Simulation summary

O-on-N substitution close to the interface of a pseudomorphic Al0.25Ga0.75N layer on GaN(0001) (4.2 Å deep in GaN, interface 1, Ga-face (0001) GaN/Al0.25Ga0.75N) was studied in HISS (remark: one site in one model; shallow levels aren't counted), where its stable charge across the gap of GaN equals 1 e.